a-In–Ga–Zn–O with cation ratio In:Ga:Zn = 1:3:6, O atom (neighbours Zn at 1.92 Å (which has 4 O), Zn at 2.03 Å (5 O), Zn at 2.08 Å (4 O), In at 2.24 Å (6 O)), defect-free quenched configuration #5, spectral broadening 1 eV, measured ZnO peak used as the energy calibration standard
functional: LAK with a full core hole on r²SCAN geometries
remark: such values missed their lab check; a learned potential made the glass
X-ray absorption onset E_onset at the O K edge (0.25 Mb criterion): 531.82 eV
center of gravity of the O K-edge absorption from 528 to 548 eV: 538.30 eV
photon energy of the 1st of 2 absorption maxima at the oxygen K edge: 533.9 eV
O K-edge NEXAFS peak energy (2nd peak out of 2): 537.9 eV

a-In–Ga–Zn–O with cation ratio In:Ga:Zn = 1:4:1, O atom (neighbours Ga at 1.81 Å (which has 4 O), Ga at 1.85 Å (4 O), Zn at 1.99 Å (5 O)), defect-free quenched configuration #1, spectral broadening 1 eV, measured ZnO peak used as the energy calibration standard
functional: r²SCAN with half a core hole
remark: such values missed their lab check; a learned potential made the glass
X-ray absorption onset E_onset at the O K edge (0.25 Mb criterion): 532.79 eV
center of gravity of the O K-edge absorption from 528 to 548 eV: 539.09 eV
photon energy of the 1st of 2 absorption maxima at the oxygen K edge: 537.6 eV
O K-edge NEXAFS peak energy (2nd peak out of 2): 542.3 eV